Computed values

At the MACE-MPA-0 (machine-learned potential) level, NiSc2In in #123 shows a bulk modulus K of 80 GPa.
At the BLYP level, NiRb3H6 in #225 shows a Hill-averaged Poisson ratio of 0.303, a longitudinal wave speed c_L in a polycrystal of 2.977 km/s, a S-wave velocity of the polycrystalline material of 1.583 km/s and a Debye temperature (elastic) of 202.2 K.
According to MACE-MPA-0 (machine-learned potential), HfTi3C4 in #65 has a softest optical mode frequency at q = 0 (negative if unstable) of 176.4 cm-1.
At the MACE-MPA-0 (machine-learned potential) level, PbTiH4 in R-3m shows a softest optical mode frequency at q = 0 (negative if unstable) of -34.71 cm-1.
At the LDA level, AlIrNbLi in #111 (+0.8% biaxial strain in the (100) plane) shows an average DOS within approximately ±0.4 eV of the Fermi level of 0.267 states/eV per atom.
According to PET-OMat-S (machine-learned potential), Ni4Cu2InGa in I4/mmm has an atomic volume of 12.5 A^3/atom.
According to HSE06, MgZnAsO4F in #15 has a calculated bandgap of 4.76 eV.
According to PBEsol, AgGe2Te3 in C2/c (-2% biaxial strain in the (010) plane) has an atomic volume of 24.2 A^3/atom.
At the PBEsol level, FeRb2F5 in #123 (+3% uniaxial strain along [001], other dimensions held) shows a ΔE vs. the undeformed cell of 4.493 meV/atom and a longitudinal stress in uniaxial tension (+) or compression (−) of 2.526 GPa.
At the PET-OMat-S (machine-learned potential) level, AlPt2Ca2 in #71 (+1.5% uniaxial strain along [001]) shows an atomic volume of 21.9 A^3/atom.
According to optPBE-vdW, ZrTi2Se5Te in #156 (+3% biaxial strain in the (0001) plane, other dimensions held) has a ΔE vs. the undeformed cell of 14.14 meV/atom and a mean biaxial stress (tension positive) of 3.055 GPa.
According to HSEsol, PdAu5Ag4 in #10 has an average DOS within approximately ±0.2 eV of the Fermi level of 0.225 states/eV per atom.